[DD-r²SCAN] α-Al2O3 in R-3c, interstitial Ta, net spin 2 μB at charge -1 and 1 μB at charge -2, in a metastable form at charge -2 (remark: one charge is never the lowest (negative U); the spin is unsure; such values missed their lab check): E_rel (q = -1, from the q = -2 geometry) = 1.18 eV, dimensionless Huang–Rhys coupling constant S for the defect relaxing in charge state -1 from its charge -2 geometry = 20, effective vibrational quantum ħΩ at charge -1 along the generalized coordinate Q between charge states -1 and -2 = 48 meV, E_rel (q = -2, from the q = -1 geometry) = 1.16 eV, dimensionless Huang–Rhys coupling constant S for the defect relaxing in charge state -2 from its charge -1 geometry = 19, effective vibrational quantum ħΩ at charge -2 along the generalized coordinate Q between charge states -1 and -2 = 48 meV
[HSE] anatase TiO2, Co atom occupying a Ti lattice site (CoTi), spin magnetic moments of 3 and 2 μB in charge states +2 and +1, respectively, metastable in charge state +2 (remark: the same atoms are lower as another defect; from an extrapolated curve; such values missed their lab check): E_rel (q = +2, from the q = +1 geometry) = 0.97 eV, dimensionless Huang–Rhys coupling constant S for the defect relaxing in charge state +2 from its charge +1 geometry = 23
[HISS] ordered Hf0.5Zr0.5O2 in Pc, Al atom occupying a Zr lattice site (AlZr), overall spin moment 2 μB when the defect charge is +1, 1 μB when it is 0 (remark: the same atoms are lower as another defect; such values missed their lab check): E_rel (q = +1, from the q = 0 geometry) = 1.37 eV, dimensionless Huang–Rhys coupling constant S for the defect relaxing in charge state +1 from its charge 0 geometry = 41, effective vibrational quantum ħΩ at charge +1 along the generalized coordinate Q between charge states +1 and 0 = 29 meV, E_rel (q = 0, from the q = +1 geometry) = 1.48 eV, dimensionless Huang–Rhys coupling constant S for the defect relaxing in charge state 0 from its charge +1 geometry = 42, effective vibrational quantum ħΩ at charge 0 along the generalized coordinate Q between charge states +1 and 0 = 31 meV
[HSE] hafnium oxide (HfO2) in Pca21, W atom occupying a Hf lattice site (WHf), overall spin moment 3 μB when the defect charge is -1, 2 μB when it is -2 (remark: one charge is never the lowest (negative U); such values missed their lab check): E_rel (q = -1, from the q = -2 geometry) = 1.51 eV, dimensionless Huang–Rhys coupling constant S for the defect relaxing in charge state -1 from its charge -2 geometry = 60, effective vibrational quantum ħΩ at charge -1 along the generalized coordinate Q between charge states -1 and -2 = 21 meV, effective vibrational quantum ħΩ at charge -2 along the generalized coordinate Q between charge states -1 and -2 = 22 meV, emission linewidth at 0 K for hole capture by the -2 charge state = 0.50 eV
[DD-r²SCAN] zinc-blende GaAs, H–O defect pair (H(i)–O(As)), spin magnetic moments of 1 and 0 μB in charge states +1 and 0, respectively, metastable in charge state 0 (remark: one charge is never the lowest (negative U); it has rearranged away from the named sites; from an extrapolated curve; such values missed their lab check): E_rel (q = +1, from the q = 0 geometry) = 0.86 eV
[HISS] β-Ga2O3 in C2/m, vacancy–Mg defect pair (VGa–MgGa), on two Ga sites with 4 and 6 O neighbours (mean bond lengths 1.84 and 2.00 Å, respectively), total moment 1 μB at q = +1 and 2 μB at q = 0, metastable geometry at q = +1 and 0 (remark: the same atoms are lower as another defect; may be a broken-symmetry spin state; one charge is never the lowest (negative U); the pair isn't bound at some charges; such values missed their lab check): E_rel (q = +1, from the q = 0 geometry) = 1.37 eV, dimensionless Huang–Rhys coupling constant S for the defect relaxing in charge state +1 from its charge 0 geometry = 33, effective vibrational quantum ħΩ at charge +1 along the generalized coordinate Q between charge states +1 and 0 = 37 meV, E_rel (q = 0, from the q = +1 geometry) = 1.39 eV, dimensionless Huang–Rhys coupling constant S for the defect relaxing in charge state 0 from its charge +1 geometry = 31, effective vibrational quantum ħΩ at charge 0 along the generalized coordinate Q between charge states +1 and 0 = 40 meV
[r²SCAN] zinc-blende ZnS in F-43m, P atom occupying a S lattice site (PS), overall spin moment 0 μB when the defect charge is +3, 1 μB when it is +2 (remark: it has rearranged away from the named sites; one charge is never the lowest (negative U); one charge would lose its carrier to a band; from an extrapolated curve; such values missed their lab check): E_rel (q = +3, from the q = +2 geometry) = 1.28 eV
[DD-r²SCAN] 4H-SiC in P63mc, interstitial Ru, net spin 1 μB at charge +1 and 0 μB at charge 0, in a metastable form at charge 0 (remark: one charge is never the lowest (negative U); a lower electronic state was found; such values missed their lab check): E_rel (q = +1, from the q = 0 geometry) = 0.85 eV, dimensionless Huang–Rhys coupling constant S for the defect relaxing in charge state +1 from its charge 0 geometry = 32, effective vibrational quantum ħΩ at charge +1 along the generalized coordinate Q between charge states +1 and 0 = 24 meV, E_rel (q = 0, from the q = +1 geometry) = 0.59 eV, dimensionless Huang–Rhys coupling constant S for the defect relaxing in charge state 0 from its charge +1 geometry = 21, effective vibrational quantum ħΩ at charge 0 along the generalized coordinate Q between charge states +1 and 0 = 25 meV